DFT results

r2SCAN gives a (10-11)-oriented surface of In4AuPt2 (R-3m) (remark: on (10−11), next to Pt) a dissociative adsorption barrier of gas-phase H2 (r2SCAN) of 0.534 eV and a r²SCAN transition state energy for dissociative chemisorption of H2 of 0.53 eV.
r2SCAN predicts that a (001)-oriented surface of Mg7Tm (I4/mmm) (remark: on the first side of (001), nearest to Mg) has a dissociative adsorption barrier of gas-phase H2 (r2SCAN) of 0.634 eV and a r²SCAN transition state energy for dissociative chemisorption of H2 of 0.63 eV.
r2SCAN gives a (111)-oriented surface of In2Hf6N (Fm-3m) (remark: on (111), with the saddle 0.53 eV below the gas) a dissociative adsorption barrier of gas-phase H2 (r2SCAN) of 0 eV.
r2SCAN predicts that the (010) surface of Ba2Ce2O5 (Pbam) (remark: on (010), next to Ba, Ce and O) has a dissociative adsorption barrier of gas-phase H2 (r2SCAN) of 0.37 eV, an adsorption energy ΔE_ads of H2 dissociated into neighboring fragments, calculated with r2SCAN of 0.20 eV and a r²SCAN transition state energy for dissociative chemisorption of H2 of 0.37 eV.
r2SCAN predicts that a (010)-oriented surface of Ga2Mg4Y (Cmmm) (remark: on (010), next to Mg) has a dissociative adsorption barrier of gas-phase H2 (r2SCAN) of 0.945 eV, an adsorption energy ΔE_ads of H2 dissociated into neighboring fragments, calculated with r2SCAN of -0.49 eV and a r²SCAN transition state energy for dissociative chemisorption of H2 of 0.94 eV.
r2SCAN gives a (102)-oriented surface of chalcopyrite MgSiAs2 (remark: on (102), nearest to As and Si) a dissociative adsorption barrier of gas-phase H2 (r2SCAN) of 0.45 eV, a DFT-r2SCAN reaction barrier for H2 dissociation from the adsorbed molecular precursor of 0.56 eV and a r²SCAN transition state energy for dissociative chemisorption of H2 of 0.45 eV.
r2SCAN gives a (100)-oriented surface of Al2Ca4N (Cmmm) (remark: on (100), next to Ca) a dissociative adsorption barrier of gas-phase H2 (r2SCAN) of 0.05 eV, a DFT-r2SCAN reaction barrier for H2 dissociation from the adsorbed molecular precursor of 0.13 eV and a r²SCAN transition state energy for dissociative chemisorption of H2 of 0.05 eV.
r2SCAN gives a (20-1)-oriented surface of Zn2CuSr2 (C2/m) (remark: on (20−1), next to Sr) a dissociative adsorption barrier of gas-phase H2 (r2SCAN) of 0.188 eV and a r²SCAN transition state energy for dissociative chemisorption of H2 of 0.19 eV.
r2SCAN predicts that a (100)-oriented surface of ordered Cd0.75Zn0.25S (P-43m) (remark: on (100), nearest to Cd and S) has a dissociative adsorption barrier of gas-phase H2 (r2SCAN) of 0.889 eV, an adsorption energy ΔE_ads of H2 dissociated into neighboring fragments, calculated with r2SCAN of 0.31 eV and a r²SCAN transition state energy for dissociative chemisorption of H2 of 0.89 eV.
r2SCAN predicts that a (11-2)-oriented surface of NiAg2O2 (C2/m) (remark: on (11−2), next to Ag and O) has a dissociative adsorption barrier of gas-phase H2 (r2SCAN) of 0.235 eV and a r²SCAN transition state energy for dissociative chemisorption of H2 of 0.23 eV.
r2SCAN gives a (100)-oriented surface of ZnSc3N (Pm-3m) (remark: on the Sc2N side of (100), with the saddle 0.07 eV below the gas) a dissociative adsorption barrier of gas-phase H2 (r2SCAN) of 0 eV.
r2SCAN predicts that a (10-10)-oriented surface of V5Ge3B (P6_3/mcm) (remark: on (10−10), nearest to V) has a dissociative adsorption barrier of gas-phase H2 (r2SCAN) of 0.07 eV and a r²SCAN transition state energy for dissociative chemisorption of H2 of 0.07 eV.
r2SCAN predicts that the (010) surface of epsilon-Cu3Sn (Cmcm) (remark: on (010), next to Cu) has a dissociative adsorption barrier of gas-phase H2 (r2SCAN) of 0.557 eV, an adsorption energy ΔE_ads of H2 dissociated into neighboring fragments, calculated with r2SCAN of 0.23 eV and a r²SCAN transition state energy for dissociative chemisorption of H2 of 0.56 eV.
r2SCAN gives a (0001)-oriented surface of SnCu5La (P6_3/mmc) (remark: on (0001), next to Cu and La) a dissociative adsorption barrier of gas-phase H2 (r2SCAN) of 0.14 eV, a DFT-r2SCAN reaction barrier for H2 dissociation from the adsorbed molecular precursor of 0.26 eV and a r²SCAN transition state energy for dissociative chemisorption of H2 of 0.14 eV.
r2SCAN gives a (100)-oriented surface of ordered Ga0.75Al0.25P (P-43m) (remark: on (100), next to Ga and P) a dissociative adsorption barrier of gas-phase H2 (r2SCAN) of 0.572 eV, an adsorption energy ΔE_ads of H2 dissociated into neighboring fragments, calculated with r2SCAN of -0.56 eV and a r²SCAN transition state energy for dissociative chemisorption of H2 of 0.57 eV.
r2SCAN gives a (100)-oriented surface of SnHgCu2Te2S2 (C2) (remark: on (100), next to Cu and S) a dissociative adsorption barrier of gas-phase H2 (r2SCAN) of 1.455 eV and a r²SCAN transition state energy for dissociative chemisorption of H2 of 1.45 eV.
r2SCAN gives a (001)-oriented surface of Cu2GeTe2S (Cc) (remark: on the Cu2Ge side of (001), next to Cu and Ge) a dissociative adsorption barrier of gas-phase H2 (r2SCAN) of 1.227 eV, a r²SCAN transition state energy for dissociative chemisorption of H2 of 1.23 eV and an adsorption energy ΔE_ads of H2 dissociated into neighboring fragments, calculated with r2SCAN of 0.93 eV.
r2SCAN predicts that the (100) surface of PdGa (P213) (remark: on (100), next to Pd) has a dissociative adsorption barrier of gas-phase H2 (r2SCAN) of 0.42 eV, a DFT-r2SCAN reaction barrier for H2 dissociation from the adsorbed molecular precursor of 0.58 eV and a r²SCAN transition state energy for dissociative chemisorption of H2 of 0.42 eV.
r2SCAN predicts that a (121)-oriented surface of SnCu4 (I4/m) (remark: on (121), next to Cu) has a dissociative adsorption barrier of gas-phase H2 (r2SCAN) of 0.378 eV, an adsorption energy ΔE_ads of H2 dissociated into neighboring fragments, calculated with r2SCAN of -0.73 eV and a r²SCAN transition state energy for dissociative chemisorption of H2 of 0.38 eV.
r2SCAN predicts that a (11-20)-oriented surface of ordered Hg0.8Cd0.2S (P3m1) (remark: on (11−20), next to Hg and S) has a dissociative adsorption barrier of gas-phase H2 (r2SCAN) of 1.17 eV, an adsorption energy ΔE_ads of H2 dissociated into neighboring fragments, calculated with r2SCAN of 0.40 eV and a r²SCAN transition state energy for dissociative chemisorption of H2 of 1.17 eV.
r2SCAN predicts that a (0001)-oriented surface of Ti2PSe2 (R-3m) (remark: on (0001), next to Se) has a dissociative adsorption barrier of gas-phase H2 (r2SCAN) of 2.157 eV, an adsorption energy ΔE_ads of H2 dissociated into neighboring fragments, calculated with r2SCAN of 1.94 eV and a r²SCAN transition state energy for dissociative chemisorption of H2 of 2.16 eV.
r2SCAN gives a (211)-oriented surface of GaNiNb4 (P4/mcc) (remark: on (211), with the saddle 0.37 eV below the gas) a dissociative adsorption barrier of gas-phase H2 (r2SCAN) of 0 eV.
r2SCAN gives a (110)-oriented surface of GaNbGe (Fdd2) (remark: on (110), with the saddle 0.21 eV below the gas) a dissociative adsorption barrier of gas-phase H2 (r2SCAN) of 0 eV.
r2SCAN predicts that a (100)-oriented surface of AlTi3C (Pm-3m) (remark: on the TiAl side of (100), with the saddle 0.17 eV below the gas) has a dissociative adsorption barrier of gas-phase H2 (r2SCAN) of 0 eV.